DFT results

We ran r2SCAN on the 4H polytype of SiC containing 10^20.1 Al dopant atoms/cm³ after growth at 2200 °C in a 10^0 bar hydrogen ambient with anion share 1 (remark: hydrogen from H2 or its compound with the anion, whichever gives it the lower chemical potential) and found that its log₁₀ of the free-hole density nh in cm⁻³ is 19.57, its common logarithm of the compensating charge per cubic centimetre is 15.45 and its supersaturation of the dopant is -0.588 eV.